Compound  Symmetry  System  Functional  Remark  Result
scission of chemisorbed Ti(CH3NCH2) into adsorbed Ti and adsorbed CH3NCH2 on N/Ti-terminated TiN(100)  -  -  rev-vdW-DF2  this method missed its lab check  activation barrier relative to the adsorbed reactant 2.00 eV
dissociative electron attachment to gas-phase BH2(PH3) yielding H⁻ and BH(PH3)  -  -  B2GP-PLYP-D3(BJ)//ωB97X-D3(BJ)  not checked against measurements  thermodynamic energy threshold E_thr at 0 K 3.65 eV
charge-compensated Al-doped tetragonal Hf0.5Zr0.5O2 (P42/nmc) with Al on 12.5% of cation sites and vacancies on 3.12% of O sites  -  lattice-matched to the polar phase's (001) plane under -2% biaxial strain, own minimum-energy orientation, cation disorder from a single Hf14Zr14Al4O62 SQS  r2SCAN+rVV10  the tetragonal cell is distorted, and is tetragonal only on average  mean Born dynamical charge of Al 3.17 e; mean Born dynamical charge of Hf 5.16 e; mean Born dynamical charge of Zr 5.24 e; mean Born dynamical charge of O -2.55 e
amorphous Si3N4, surface groups: 4.3 NH2/nm² + 4.3 NH/nm²  -  bis(ethylcyclopentadienyl)ruthenium adsorbed on a full inhibitor layer of trichloro(propyl)silane (bound by Si(nPr)Cl3 + H* → SiC3H7Cl2* + HCl; 2.6 per nm²), less one molecule per cell,, 1.16 nm² supercell  r2SCAN+rVV10  one patch of a glass that a learned potential made; the slab has a lower form  smallest separation between an H atom of the molecule and an Cl atom of an inhibitor 2.81 angstrom; height of the precursor Ru atom above the topmost heavy atom of the undisturbed layer 1.5 angstrom; net molecular charge in the adsorbed state (Bader partitioning) 0.00 e
alpha-Al2O3  R-3c  substitutional antimony impurity at the aluminum site (SbAl), charge -1, spin 1/2, about C3 symmetry, nucleus: O with 3 Al at 1.81 to 1.92 Å and 1 Sb at 2.08 Å, 2.08 Å from the atom with the most spin, mean of 3 alike  HSE06  -  oxygen-17 hyperfine interaction tensor eigenvalue closest to zero -1.98 MHz; intermediate-magnitude principal value of the ¹⁷O hyperfine tensor 8.63 MHz; largest-magnitude principal value of the ¹⁷O hyperfine tensor 10.7 MHz; core correction A_1c to the ¹⁷O Fermi-contact hyperfine coupling 1.79 MHz
isolated Ni atom on suspended single-layer h-BN containing a hexavacancy whose 6 edge atoms are each passivated by one H  -  -  HSE06+rVV10 on r2SCAN+rVV10 geometries  not checked against measurements; the atom pulls one of the sheet's from its place; leaving the opening costs more  penetration barrier through the sheet from the landing site 0.59 eV
tin-doped InAs (F-43m) with a dopant concentration of 5.6×10²⁰ atoms/cm³ (3.12% of the indium replaced)  -  periodic impurity array (q = 0), undoped r2SCAN+rVV10 latt. params., w/o SOC  r2SCAN  the same calculation in HSE06 missed its lab check  theoretical E_g(doped) − E_g(undoped), taken between host-like band edges -0.053 eV
alpha-quartz SiO2  P3_221  carbon in an interstitial position (C(i)), total magnetization (μB): 0 for q = 0, 1 for q = -1  r2SCAN  -  total mass-weighted distortion ΔQ (0/-1) 5.55 amu^½ Å; largest single-atom relaxation between charge states 0 and -1 0.62 angstrom
fourth transition state in the aqueous cleavage of the Si-N bond of Si(NHSiH3)(NH2)2-NH2 (a cluster model of silicon nitride) by HF with H3O⁺  -  3 further explicit waters, etchant at 1 mol/L, its parts already together, associative path; at this point: Si-F forms  B3LYP-D4/C-PCM  -  internuclear distance of the scissile Si–N bond to the leaving group 1.948 angstrom; imaginary frequency (absolute value) 121 cm-1; length of the forming Si–F bond 2.559 angstrom; entering group–reaction centre–leaving group angle 90 °
B2H6 on the 0.25 ML hcp-O (2×2) precovered Ru(0001) surface  -  not dissociated, surface concentration 0.99E14 cm-2  r2SCAN+rVV10  not checked against measurements; at best metastable, as a reacted form is lower in r2SCAN+rVV10  adsorption energy E_ads (negative = exothermic) -0.87 eV
the gas-phase dissociative electron attachment e⁻ + NbOCl3 → NbCl3⁻ + O  -  -  r2SCAN-D4//ωB97X-D3(BJ)  not checked against measurements  thermodynamic energy threshold E_thr at 0 K 5.65 eV
HfO2:Yb (Pca2₁, 6.25% cation-site substitution, 1.56% of O sites vacant for charge balance)  -  no applied stress, random alloy modelled by one Hf30Yb2O63 SQS, single-domain, axis convention: 1 the longest axis, 3 parallel to P on the fluorite-referenced branch  PBEsol  not checked against measurements  stiffness matrix element C11 375 GPa; stiffness matrix element C22 383 GPa; stiffness matrix element C33 380 GPa; stiffness matrix element C23 129 GPa; stiffness matrix element C13 119 GPa; stiffness matrix element C12 150 GPa
AlN  P6_3mc  basal Shockley partial with an angle of 90° between its Burgers vector and line direction, b = 1/3⟨1-100⟩, ξ ∥ ⟨11-20⟩, gliding on (0001), best core geometry from the search, dipole configuration under periodic boundary conditions, core spacing 14 Å  HSE06 on r2SCAN geometries  not checked against measurements; a split core, whose energy depends on the cell  average line energy of the Al- and N-terminated dislocation cores, sum of core, elastic strain and fault terms 1.593 eV/Å
180° (11-20) domain wall in wurtzite AlN containing a V_Al–O_N defect complex  -  armchair-type inversion boundary, defect complex of charge -2 at fractional coordinates (0.333, 0.667, 0) and (0.333, 0.667, -0.5) of the nonpolar parent phase, one per 107 Å² of wall, flat-wall motion imposed  LDA on r2SCAN+rVV10 geometries  not checked against measurements; the defect partly reverses its neighbours; uncorrected for its images' field, which can attract the wall  barrier to the wall stepping through the defect in the more favorable direction 0.834 eV; E_a for the wall step through the defect, harder direction 1.182 eV; highest overall energy barrier for domain-wall motion past the defect in the easier direction 2.229 eV; overall energy barrier for the domain wall to pass the defect, harder direction 3.096 eV
clean C54-TiSi2(001)  -  reaction MoCl5 → MoCl4* + Cl* at a full inhibitor layer of acetic acid (bound by AcOH → C2H3O2* + H*; 3.2 per nm²), less one molecule per cell,, A = 1.57 nm², P = 10 Pa  transition-state theory on rev-vdW-DF2//r2SCAN+rVV10  not checked against measurements; the slab has a lower form; with estimated vibrations  log₁₀ of the net reaction rate per surface site (s⁻¹) at 250 °C, side reactions ignored 4.1; log₁₀ of the net reaction rate per surface site (s⁻¹) at 400 °C, side reactions ignored 4.1; log₁₀ of the net reaction rate per surface site (s⁻¹) at 550 °C, side reactions ignored 4.0
chlorinated monoclinic HfO2(-111) bearing 2.3 terminal Cl nm⁻² and 6.9 bridging Cl nm⁻²  -  etch step *HfCl2 + *O + HF(g) + HF(g) → *HfCl2-F + *O-H + HF(g) (HF splitting its H-F bond over HfCl2 and O, with a second HF as the proton's relay), at a site where one Hf atom starts bonded to O at 1.98, O at 2.03, O at 2.06, O at 2.17, O at 2.31, Cl at 2.42, Cl at 2.73 Å, 1.31 nm² cell  r2SCAN+rVV10  includes the strain of a crowded layer  r(Hf-F) at the TS, bond formed 2.41 angstrom; r(F-H) at the TS, bond formed 1.16 angstrom; r(O-H) at the TS, bond formed 1.28 angstrom; F-H interatomic distance at the saddle point, shorter of two bonds the reaction breaks 1.11 angstrom; r‡(F-H), longer of two cleaved bonds 1.14 angstrom; lower bound on the barrier's imaginary frequency along the reaction coordinate at the transition state 831 cm-1
one Pd adatom on unsupported graphene with a divacancy whose 4 edge carbons are replaced in alternation by N and O  -  -  r2SCAN+rVV10  not checked against measurements; may not be converged; a trap on the path costs more to leave; leaving the opening costs more  penetration barrier through the sheet from the landing site 0.13 eV
second intermediate in the aqueous cleavage of the Ge-Ge bond of GeH2(GeH3)-GeH3 (a cluster model of germanium) by F⁻ with NH4⁺  -  3 further explicit waters, etchant at 1 mol/L, its parts already together, direct path with no adduct; at this point: with the bond broken and a new group on the center  ωB97M-V/SMD//B3LYP-D4  -  net atomic charge of the germanium centre from intrinsic atomic orbitals 0.70 e; IAO charge q(Ge) of the leaving atom -0.41 e
first intermediate in the aqueous cleavage of the Si-N bond of Si(NH2)3-NHCH3 (a cluster model of SiCN) by acid hydrolysis with H3O⁺  -  3 further explicit waters, etchant at 1 mol/L, associative path; at this point: adduct  B3LYP-D4/C-PCM  -  internuclear distance of the scissile Si–N bond to the leaving group 1.970 angstrom; Si–O distance to the incoming group 1.946 angstrom; angle subtended at the central atom by the added group and the leaving group 179 °
gaseous BiH2  -  name: bismuth dihydride  CCSD(T)//ωB97X-D3(BJ)  not checked against measurements  VIE 8.11 eV; vertical electron affinity 1.24 eV; adiabatic electron affinity E_ea 1.28 eV; vertical detachment energy (VDE) of the anion 1.25 eV
wurtzite ZnO with Li on 4.17% of the cation sites and Ga on 4.17% of the cation sites  -  stress-free, one quasi-random Zn44Li2Ga2O48 cell, single domain  HSE06  not checked against measurements  stiffness matrix element C11 206 GPa; stiffness matrix element C12 114 GPa; stiffness matrix element C13 98 GPa; stiffness matrix element C33 209 GPa; stiffness matrix element C44 43 GPa
amorphous InGaZnO4  -  In atom (with a share of the trapped electrons; neighbours O at 2.12, 2.15, 2.26 and 2.29 Å; nearest metal Zn at 2.99 Å; 2.86 Å from the defect) at interstitial H (charge -1; as a hydroxyl; nearest metals Zn at 2.6 Å, Zn at 2.7 Å, In at 2.7 Å, In at 2.9 Å and Zn at 3.4 Å)  LAK on r2SCAN geometries  such values missed their lab check, which had only other elements; a learned potential made the glass; it may ionize in a larger cell; metals trap two of the electrons, and in HSE06 such forms are almost never as stable as charge +1  indium-115 quadrupolar coupling C_Q 196 MHz; η_Q 0.58
gaseous FeCl(CO)4  -  name: tetracarbonylchloroiron  r2SCAN-D4//ωB97X-D3(BJ)  not checked against measurements; a ground state's spin is unsure  adiabatic ionisation potential (AIP) 8.40 eV
a-SiO_x with x = 1.5 (simulation cell: Si44O66)  -  reaction Si-O + HF → Si-F + H-O of one molecule with one Si-O bond, cleavage of one 1.65 Å bond selected for a low-lying TS, attacked Si coordinated to 3 O and 1 Si, departing O to 2 Si, bond angle 136° at that O  rev-vdW-DF2 on r2SCAN+rVV10 geometries  the same calculation in r2SCAN+rVV10 missed its lab check on reaction energies; the glass is a bond-switching model  reaction energy relative to the gas-phase molecule and the pristine glass (negative = exothermic) -0.18 eV